Compound	Method	Remark	Activation barrier from reactants adsorbed at infinite separation [eV]
reaction Mo(N(CH3)2)4* + O* → Mo(CH3NCH2)(N(CH3)2)3* + OH* on Mo(110)	optB88-vdW//rev-vdW-DF2	the same calculation in rev-vdW-DF2 missed its lab check	1.38